## EtOH adsorbed on bare cubic TaN(100), distorted, coverage 0.65 per nm², intact
vdW-DF2 results
remark: the thin slab distorts; the surface is metastable, as it has a lower form
minimum O-Ta distance between adsorbate O and surface Ta: 2.29 angstrom